Calculated properties

Cu₂InBSe₄ [I-4], hole-type charge carriers
functional: r2SCAN + spin-orbit coupling
remark: The undoped crystal's own electrons and holes change the coefficient by 10 μV/K or more up to 10¹⁸ per cm³ at 900 K, and the second set's often at heavier doping and lower temperature too. Those values hang on the gap, and on giving electrons and holes the same relaxation time. r2SCAN usually makes a gap too narrow. HSE06 gives these bands a gap of 1.63 eV
Seebeck coefficient at 900 K (doping 1e+18 per cm³): 435 μV/K
Seebeck coefficient at 900 K (doping 1e+19 per cm³): 580 μV/K
Seebeck coefficient at 900 K (doping 1e+20 per cm³): 388 μV/K
Seebeck coefficient at 900 K (doping 1e+21 per cm³): 198 μV/K

MoTe2 [P-6m2]
functional: HSE06 + spin-orbit coupling
undoped Seebeck coefficient (600 K): -264 μV/K
undoped Seebeck coefficient (900 K): -200 μV/K

HgZnS₂ [Pmn2₁], calculated at 300 K
functional: r2SCAN
frequency below which heat is carried in 100 nm grains (50%): 71 cm-1
frequency below which heat is carried in 100 nm grains (90%): 151 cm-1

CaRh₂O₄ [Pnma], conduction-band electrons
functional: HSE06 + spin-orbit coupling
Seebeck coefficient at 300 K (doping 1e+18 per cm³): -498 μV/K
Seebeck coefficient at 300 K (doping 1e+19 per cm³): -302 μV/K
Seebeck coefficient at 300 K (doping 1e+20 per cm³): -128 μV/K
Seebeck coefficient at 300 K (doping 1e+21 per cm³): -72 μV/K

Ag₂S₃ [Fdd2]
functional: r2SCAN+rVV10
remark: has imaginary modes
most imaginary phonon frequency: -15 cm-1
highest phonon frequency: 448 cm-1

Ni3RhAl4 [P4/mmm]
functional: r2SCAN
highest mode slope: 3.3 cm-1/GPa
highest mode Gruneisen parameter: 1.54
least Gruneisen parameter of modes from 50 cm-1: 1.54
bulk modulus: 185 GPa

BiSb₃Te₆ [R-3m], XPS Sb 3d5/2 signal
functional: HSE06
binding energy from the valence band top: 526.12 eV

YSb₃S₆ [P2₁/m]
functional: r2SCAN + spin-orbit coupling
remark: The undoped crystal's own electrons and holes change the coefficient by 10 μV/K or more up to 10¹⁸ per cm³ at 900 K, and the second set's often at heavier doping and lower temperature too. Those values hang on the gap, and on giving electrons and holes the same relaxation time. r2SCAN usually makes a gap too narrow. HSE06 gives these bands a gap of 1.49 eV
undoped conductivity over relaxation time (best conducting, 600 K): 0.00033 ×10¹⁸ per Ω m s
undoped conductivity over relaxation time (best conducting, 900 K): 0.017 ×10¹⁸ per Ω m s
undoped conductivity over relaxation time (second, 600 K): 0.00019 ×10¹⁸ per Ω m s
undoped conductivity over relaxation time (second, 900 K): 0.0089 ×10¹⁸ per Ω m s
undoped conductivity over relaxation time (third, 600 K): 8.2e-05 ×10¹⁸ per Ω m s
undoped conductivity over relaxation time (third, 900 K): 0.0037 ×10¹⁸ per Ω m s

Ag6TeO6 [R-3]
functional: r2SCAN
remark: without LO-TO splitting
highest zone-center phonon frequency: 633 cm⁻¹

Y₃GaS₆ [Cmc2₁]
functional: r2SCAN
rms displacement at 298 K (S, a): 0.090 Å
rms displacement at 298 K (S, b): 0.093 Å
rms displacement at 298 K (S, c): 0.090 Å

MgZn₂O₃ [P-3m1], conduction-band electrons
functional: HSE06 + spin-orbit coupling
Seebeck coefficient at 600 K (doping 1e+18 per cm³): -419 μV/K
Seebeck coefficient at 600 K (doping 1e+19 per cm³): -227 μV/K
Seebeck coefficient at 600 K (doping 1e+20 per cm³): -77 μV/K

Ba₂Zr₇O₁₆ [R-3]
functional: r2SCAN
mean phonon frequency (Ba): 125 cm-1
mean phonon frequency (Zr): 221 cm-1
mean phonon frequency (O): 422 cm-1